compound, symmetry, case, theory, transverse speed of sound in a polycrystal [km/s], elastic Debye temperature [K]
Si₄AsN₃O₂, "Cc, No. 9", "ordering with P1 symmetry, 31% of pairs unlike", MACE-MPA-0 (machine-learned potential), 4.349, 598.2
Hf3W, Immm, on the lattice of Ta3W, r2SCAN meta-GGA, 2.093, 269.8
PtFe₇, "I4/mmm, No. 139", -, DFT (PBEsol), 2.936, 428.9
ZrHfMg₂N₄, "P2/m, No. 10", -, DFT (PBEsol), 4.414, 649.0
NbPtAg3Pd, P1, -, SevenNet-0 (machine-learned potential), 1.738, 228.2
SnGaLiSe₄, "Aem2, No. 39", -, PET-OMAD-S (machine-learned potential), 1.758, 197.5
ZrPdGe, P63mc, -, HSE06 hybrid DFT, 2.866, 366.1
RhIrMoCo, "Pmmm, No. 47", -, r2SCAN meta-GGA, 3.451, 482.3